With PET-OMAD-S (machine-learned potential), we obtain for a substitutional sodium impurity at the hafnium site (Na$_\text{Hf}$) in ZrHfN$_{2}$ (Pmmn, orthorhombic) (1-in-8 replacement) an energy of substitution of 3.81 eV. With BEEF-vdW, we obtain for MoPtNi2 (I-4m2) a density of electronic states g(E) within roughly 0.2 eV on either side of the Fermi level of 0.808 states/eV per atom and an avg. Fermi velocity v$_{F}$ of 2.989 10⁵ m/s. With r²SCAN-L, we obtain for a substitutional rhenium impurity at the silicon site (Re$_\text{Si}$) in NiSi$_{2}$ (Fm$\bar{3}$m, cubic) (1-in-32 replacement) a density of electronic states g(E) within roughly 0.4 eV on either side of the Fermi level of 0.331 states/eV per atom. Calculations on a neutral Bi interstitial in Cs4Ag2PBi (Amm2) (32-atom cell) with DFT (LDA) yield a theoretical width of the largest electronic gap close to E$_{F}$ of 0.351 eV and a theoretical E$_{gap}$ (HOMO-LUMO) of 0.000 eV. With DFT-r2SCAN, we obtain for SnCdAg$_{2}$Te$_{4}$ (I$\bar{4}$2m, tetragonal) a theoretical E$_{gap}$ (HOMO-LUMO) of 0.159 eV. Calculations on a (0001)-oriented surface of PdPt$_{2}$Ca$_{4}$ (R$\bar{3}$m, rhombohedral) (film thickness 7.9 Å) with SevenNet-0 (machine-learned potential) yield a surface energy per unit area of 0.37 J m-2. With DFT-HSE06, we obtain for the neutral gold vacancy (V$_\text{Au}$) (4-fold site) in Sn$_{4}$Au$_{3}$AgLa$_{2}$ (P$\bar{4}$m2, tetragonal) (30-site supercell) a density of electronic states g(E) within roughly 0.4 eV on either side of the Fermi level of 0.337 states/eV per atom. With DFT-PBEsol, we obtain for a (100)-oriented surface of Ga$_{2}$In$_{2}$S$_{3}$Se$_{3}$ (C2, monoclinic) (film thickness 4.8 Å) a surface energy per unit area of 0.30 J m-2. With PET-MAD-S 1.6+D3(BJ) (machine-learned potential), we obtain for AlGa$_{3}$Se$_{4}$ (P3m1, trigonal) a heat of formation of -0.72 eV/atom. With DFT-r2SCAN, we obtain for a substitutional scandium impurity at the calcium site (Sc$_\text{Ca}$) in Al$_{2}$CaO$_{4}$ (P2$_{1}$/m, monoclinic) (1-in-4 replacement) a cell parameter a of 5.540 Å, a lattice parameter b of 3.746 Å, a lattice parameter c of 7.033 Å, an average nearest-neighbor distance at the 7-coordinate dopant site of 2.385 Å and a per-atom volume change ΔV/V$_{0}$ of -1.036 %. With DFT-PBEsol, we obtain for a (100) film of Tc$_{2}$P$_{3}$ (approximately 10 Å thick, with Sb on the outermost P sites) a density of electronic states g(E) within roughly 0.2 eV on either side of the Fermi level of 0.533 states/eV per atom. Calculations on a (10$\bar{1}$0)-oriented surface of IrTa$_{3}$Zr$_{2}$ (P6$_{3}$/mmc, hexagonal) (film thickness 14.3 Å) with MACE-MPA-0 (machine-learned potential) yield a surface energy per unit area of 1.92 J m-2.